Computed values

r2SCAN+D3(BJ) gives PtNb2Se6 [C2/m] a formation energy of -0.81 eV/atom. PBEsol gives Co2Pt5Ru3Si5 [R3m] a volume of 15.2 Å³/atom. PBEsol predicts that CsCN [Pmmn] (remark: doubtful) has a mean electron effective mass of 1.01 m_e. r2SCAN predicts that V4Co4Zn3Cu [I4mm] (fixed V4Ru4Zn3Cu cell) (remark: doubtful) has a net magnetic moment of 0.24 μB/atom. PBEsol gives La6GePb2 [Amm2] a density of states within about 0.2 eV of the Fermi level of 0.924 states/eV per atom. BEEF-vdW gives Ga2CuGeO5 [P3m1] (remark: doubtful: it includes the strain energy of another functional's geometry) a formation energy of -1.14 eV/atom. PBEsol gives Co2Al2Sn [P-3m1] a computed band gap of 0.00 eV. PBEsol gives TiWAl6 [C2/m] a volume of 15.1 Å³/atom. HSE06 gives CdSeO4 [Cmcm] a computed band gap of 3.94 eV. r2SCAN+D3(BJ) predicts that F [I4/m] (pressure: 8 GPa) has a mean electron effective mass of 2.12 m_e. HSE06+D3(BJ) gives C34H42N6NiS4 [P-1] (pressure: 3 GPa) (remark: doubtful: the cell isn't fully relaxed) a computed smallest direct gap of 1.319 eV. optB88-vdW predicts that Ta7Co [Pm-3] has a density of states within about 0.2 eV of the Fermi level of 1.023 states/eV per atom. HSE06+D3(BJ) predicts that C6H2B2Cl2O4 [P-1] (remark: doubtful) has a hole mass (harmonic mean over directions) of 2.182 m_e. SOGGA predicts that Ag3BiSe4 [Amm2] has a density of states within about 0.4 eV of the Fermi level of 0.559 states/eV per atom. r2SCAN gives Na2LiCa6N3Te3 [C2/m] a density of 3.685 g/cm³, a mean distance to the nearest neighbour of 2.517 Å, a lattice constant a of 11.46 Å, a lattice constant b of 6.855 Å, a lattice constant c of 8.253 Å and a β of the conventional cell of 93.06 °. PBEsol gives CsUCuSe3 [Cmcm] ((100)-plane biaxial strain: +1%) a computed band gap of 0.00 eV. r2SCAN+D3(BJ) gives HfPtTe4 [C2/m] a density of states within about 0.2 eV of the Fermi level of 0.261 states/eV per atom. vdW-DF-cx gives BaMg6Ag4 [P-6m2] a density of states within about 0.4 eV of the Fermi level of 0.535 states/eV per atom. PBEsol predicts that La6LuSe8 [Fm-3m] has a bulk modulus of 66 GPa. r2SCAN gives ScMnBr5 [C2/c] a net magnetic moment of 0.71 μB/atom. PBEsol gives VFeCoNi [Pmmm] (remark: doubtful) a formation energy of -0.21 eV/atom. HSEsol gives C2N2Te3 [Pnma] a computed band gap of 2.24 eV. LDA predicts that Mn2Pd3 [I4/mmm] (parallel spin alignment) has a density of states within about 0.4 eV of the Fermi level of 0.643 states/eV per atom, a spin polarisation near the Fermi level of -4.44 % and a largest spin moment on one atom of 3.720 μB. Experiment gives Mn0.80Pd1.20 (alloy, CuAuI type, P4/mmm) an ordered moment of 4.2 μB (for Mn, 298 K, neutron diffraction). PBEsol+D3(BJ) predicts that CdZn2SeTe2 [P3m1] has a computed smallest direct gap of 0.178 eV. SevenNet-l3i5 (machine-learned potential) gives α-GaAgO2 a shear modulus (Hill average) of 43.40 GPa, a Young's modulus (Hill average) of 117.7 GPa, an elastic constant C11 of 205.5 GPa, an elastic constant C12 of 75.64 GPa, an elastic constant C13 of 80.80 GPa and an elastic constant C33 of 389.1 GPa. PBEsol gives Ca2AuO2Cl [R-3m] ((0001)-plane biaxial strain: +1%) a volume of 18.8 Å³/atom. r2SCAN+rVV10 gives cubic perovskite CaTiO3 a formation energy of -3.47 eV/atom. Experiment gives CaTiO3 (β) a formation enthalpy of -1660.6 kJ/mol (298 K). r2SCAN gives HfZr4Hg [P4/mmm] a density of states within about 0.2 eV of the Fermi level of 1.104 states/eV per atom, a shear modulus (Hill average) of 38.60 GPa, a Young's modulus (Hill average) of 102.3 GPa, an elastic constant C11 of 152.1 GPa, an elastic constant C12 of 48.54 GPa and an elastic constant C13 of 85.79 GPa. MACE-MPA-0 (machine-learned potential) predicts that Co6NiTa2V2 [P3m1] ((0001)-plane biaxial strain: -3%) has an energy relative to the unstrained cell of 31.91 meV/atom and a mean in-plane stress, positive in tension of -13.78 GPa. r2SCAN+SOC predicts that Cd4IrAuIn2 [P-6m2] has a formation energy of -0.15 eV/atom. SevenNet-0 (machine-learned potential) predicts that SrCa3Co2Ag2N2 [Fmmm] has a bulk modulus of 65 GPa. r2SCAN-L predicts that Sc5RhPd4 [P4/mmm] has a density of states within about 0.2 eV of the Fermi level of 0.621 states/eV per atom.